{"compound": "ordered ZnSe₀.₂₅S₀.₇₅", "space_group": "P-43m", "system": "aluminum interstitial defect (Alᵢ), ordered phase of the alloy", "method": "r²SCAN", "remark": "the guest may have taken a host atom's site", "Bader charge of the Al atom in charge state +1 [e]": 2.26}